At the HSE06 on r2SCAN geometries level, the recoil ejection of HfCl(OH2) from the surface of amorphous HfO2 with 6.7 OH per nm², then modified (added HCl: 3.3 per nm²) (kick along the outward normal to the group fragment of 1 Hf, 1 Cl, 1 O and 2 H as a whole, which has 5 Hf-O bonds to the surface and whose Hf lies 2.37 Å below the highest atom, 1.19 nm² cell at 0 K) (remark: not checked against measurements; a learned potential made the glass) shows a frozen-atom removal energy (to take neutral fragment of 1 Hf, 1 Cl, 1 O and 2 H far away with every atom frozen) of 20.22 eV.